{"compound": "H–P bond cleavage in adsorbed PH, leaving H* and P*, on Mo5Si3(110) with Si termination", "method": "harmonic transition-state theory on optB88-vdW//rev-vdW-DF2", "remark": "the same calculation in rev-vdW-DF2 missed its lab check on barriers; the barrier may be too low, as DFT didn't follow the whole path", "log10 of the forward rate constant in s⁻¹ (200 °C)": 11.5, "log10 of the forward rate constant in s⁻¹ (300 °C)": 11.8, "log10 of the forward rate constant in s⁻¹ (400 °C)": 12.0, "log10 of the backward rate constant in s⁻¹ (300 °C, per site at unit coverages)": 5.8}
{"compound": "amorphous multicomponent oxide with In, Ga and Zn cations in a mole ratio of 2:1:3", "system": "O atom (bonded to 2 In and 2 Zn; 3.64 Å from the defect) at interstitial H (charge +1; as a hydroxyl; nearest metals Ga at 2.5 Å, In at 2.5 Å, Ga at 2.8 Å, Zn at 2.9 Å and In at 2.9 Å)", "method": "HSE06 on r²SCAN geometries", "remark": "such values missed their lab check; a learned potential made the glass", "quadrupole coupling C_Q of ¹⁷O [MHz]": 3.26}
{"compound": "clean α-Al2O3(1-102) surface", "system": "C atom (in C2H3O2; bonded to 2 O and C) of reacted acetic acid (split into C2H3O2 (on Al) and H (on O)), coverage 0.82 per nm²", "method": "PBEsol ΔSCF on r²SCAN+rVV10 geometries", "remark": "other products may be lower; less sure, as electrons probably drifted into a level that the hole pulls down", "core-level C 1s binding energy (from the vacuum level of the adsorbate-free surface, calibrated to one measured line) [eV]": 294.36}
{"compound": "monoclinic ZrO2", "space_group": "P21/c", "system": "Au on the Zr site, charge 0, spin 1/2, about C1 symmetry, nucleus: Zr with 7 O at 2.05 to 2.29 Å, 2.12 Å from the atom with the most spin", "method": "r²SCAN on HSE06 geometries", "remark": "this charge is never the stable one", "quadrupole coupling eQVzz/h of ⁹¹Zr [MHz]": -16.8, "net spin on the atom (in its Voronoi cell) [electrons]": -0.009}
{"compound": "α-cristobalite SiO2(101) surface with 4.9 single silanol groups per nm²", "system": "band of the Si-O stretch of OH bonded to Si (mixed with the motion of the slab's own bonds; the higher in wavenumber of 2 such; 3 modes per cell) at the reacting site before the step O-Hf(C5H5)2Cl* + H2O → O-Hf(C5H5)2(OH)* + HCl (earlier: HfCp2Cl2 binds at O-H and loses Cl as HCl), 1.6 nm² cell", "method": "r²SCAN+rVV10", "mean length of the stretching bonds [Å]": 1.622, "Cartesian force constant between the bond's two atoms (along the bond) [eV/Å²]": 27.2, "share of the named motion in the band [%]": 60}
{"compound": "bixbyite In2O3", "system": "complex of Zr on the In site and the O self-interstitial, charge -1, C1 symmetry, local vibrational mode: the highest of 5", "method": "DFT-r2SCAN", "remark": "its lab check passed, but had no case like this", "isotope shift of the harmonic wavenumber (¹⁸O in place of ¹⁶O at the defect's O) [cm-1]": -12.1, "isotope shift of the harmonic wavenumber (¹⁸O in place of ¹⁶O at an O 2.50 Å from the defect's O) [cm-1]": -10.3}
{"compound": "HNMe2 adsorbed on a free monolayer of MoSe2", "system": "coverage 0.66 per nm², intact", "method": "ωB97M-V//r²SCAN+rVV10", "remark": "not checked against measurements", "adsorption energy (negative if bound) [eV]": -0.43}
{"compound": "alpha-Ga2O3", "space_group": "R-3c", "system": "Cu on the Ga site, neutral, 2 unpaired electrons, 1e20 defects/cm³, averaged over directions", "method": "HSE06 (partly with r²SCAN force constants) + T-matrix and Boltzmann transport", "remark": "the same calculation in r2SCAN missed its lab check; leaves out scattering by the defect's spin or reorientation", "lattice thermal conductivity at 300 K (free paths limited by boundaries to 20 nm) [W/(m K)]": 5.62, "lattice thermal conductivity at 300 K (free paths limited by boundaries to 100 nm) [W/(m K)]": 8.55, "lattice thermal conductivity at 300 K (free paths limited by boundaries to 1000 nm) [W/(m K)]": 12.4}
{"compound": "clean Ge(100)-p(2×2) surface with asymmetric dimers", "system": "Sn atom (in C6H18N3Sn; bonded to 3 N) of reacted Sn(NMe2)4 (split into C6H18N3Sn (on Ge) and C2H6N (on Ge)), coverage 0.78 per nm²", "method": "r²SCAN ΔSCF on r²SCAN+rVV10 geometries", "remark": "its lab check passed, but had no case like this; its calibration, in a metal, may not carry over; other products may be lower", "core-level Sn 3d5/2 binding energy (from the vacuum level of the adsorbate-free surface, calibrated to one measured line) [eV]": 490.92}
{"compound": "a (001) superlattice of perovskite SrTiO3 and SrHfO3", "system": "3 and 1 cation planes in turn, stress-free, space group Pc", "method": "r²SCAN+rVV10", "remark": "not checked against measurements; its symmetry isn't settled", "mean bond length of Sr [Å]": 2.734, "shortest bond of Sr [Å]": 2.524, "effective coordination number of Sr": 10.8, "largest displacement of Sr from its ideal site [Å]": 0.17, "mean bond length of Ti [Å]": 1.949, "shortest bond of Ti [Å]": 1.886}
{"compound": "Al(dmap)Cl2 adsorbed on Al-terminated NiAl(100)", "system": "dmap: 1-dimethylamino-2-propoxide", "method": "detailed balance with unit sticking on r²SCAN+rVV10//rev-vdW-DF2", "remark": "the same calculation in rev-vdW-DF2 missed its lab check on binding energies", "log10 of the desorption rate constant in s⁻¹ (200 °C)": -11.1, "log10 of the desorption rate constant in s⁻¹ (300 °C)": -6.0, "log10 of the desorption rate constant in s⁻¹ (400 °C)": -2.4}
{"compound": "gas-phase dissociative electron attachment e⁻ + ScCp2(SiH3) → ScCp2 + SiH3⁻", "method": "r²SCAN-D4//ωB97X-D3(BJ)", "remark": "not checked against measurements", "thermochemical threshold energy at 0 K [eV]": 1.07}
{"compound": "zinc-blende GaP", "space_group": "F-43m", "system": "Te on P's site next to interstitial H, charge 0, atom: Te with 4 Ga at 2.61 to 3.03 Å, part of the defect", "method": "HSE06 ΔSCF on r²SCAN geometries", "remark": "such values missed their lab check, which had only other elements; one k-point can split like atoms by about 0.3 eV", "core-level Te 3d binding-energy shift (relative to Te on P's site at charge +1) [eV]": -0.68}
{"compound": "the second transition state in the aqueous cleavage of the Si-N bond of Si(OH)3-NH2 (a cluster model of silicon nitride) by NH3", "system": "3 further explicit waters, etchant at 1 mol/L, associative path; at this point: Si-N breaks", "method": "ωB97M-V/SMD//B3LYP-D4", "Si-N Wiberg bond order (bond to the leaving group)": 0.15, "intrinsic atomic orbital charge on the central Si [e]": 1.84, "intrinsic atomic orbital charge on the leaving N [e]": -0.82}
{"compound": "bare Au(111)", "system": "reaction AlMe3 → AlMe2* + Me* (dissociative adsorption), 1.16 nm² cell", "method": "RPBE//r²SCAN+rVV10", "remark": "not checked against measurements", "adsorption energy before reaction (negative if bound) [eV]": 0.51, "reaction energy (from the separated reactants to the product) [eV]": 0.29}
{"compound": "encounter complex for gas-phase conversion of BBr(CH2CH3)2 and Zn(C2H5)2 into B(CH2CH3)3 and Zn(C2H5)Br by ligand exchange", "system": "singlet", "method": "PBE0-D3(BJ)//ωB97X-D3(BJ)", "remark": "not checked against measurements", "enthalpy at 298 K relative to the separated reactants [kJ/mol]": -21.9}